We ran HSE06 on Sc3SbSe6 in C2/m and found that its formation enthalpy is -1.48 eV/atom. When RbBaYWO6 in P42/mmc is calculated with strained cells' levels (r²SCAN, without spin-orbit coupling), the deformation potential Ξ of the conduction band is 0.5 eV. We ran AMSET without the carriers' screening of phonons (r²SCAN's bands fitted to HSE06's, with spin-orbit coupling) on perovskite BaZrS₃ in Pnma, #62 and found that its electron mobility at 600 K (AMSET) is 15 cm²/Vs, its (S²σ)_max (n-type, T = 600 K, AMSET) is 16.6 μW/(cm K²), its n-type Seebeck coefficient S (10¹⁹ cm⁻³, 600 K, AMSET) is -412 μV/K, its peak n-type ZT at 600 K with an assumed lattice thermal conductivity is 0.59, its electron mobility μe at 600 K along the second-highest-mobility axis (AMSET) is 12 cm²/Vs and its Fröhlich scattering rate for electrons in the pristine material at 600 K is 282.5 per ps. We ran Meep, on r²SCAN with the gap of HSE06 on SrNb2N4 in Pnma and found that its wire-grid polarizer extinction ratio at 193 nm is 31.3 dB and its pass-axis transmittance of the wire grid at 193 nm is 28 %. When ordered Mg₀.₂Zn₀.₈O in Cmc2₁, #36 is calculated with r2SCAN, the volume is 11.8 Å3/atom. We ran r2SCAN on the (311) surface of NaCuO in Cmme and found that its γ_surf is 0.60 J/m2. When CsPbSb in P6₃mc, #186 (temperature: 600, bands: hse06, carriers: holes, doping: 19) is calculated with AMSET without the carriers' screening of phonons (r²SCAN's bands fitted to HSE06's, with spin-orbit coupling), the AMSET-predicted Seebeck coefficient α at nh = 10¹⁹ cm⁻³ and T = 600 K is 228 μV/K. When the (101) surface of Ca2CrRe2O12 in P21 (no spin) is calculated with r2SCAN, the γ_surf is 0.31 J/m2.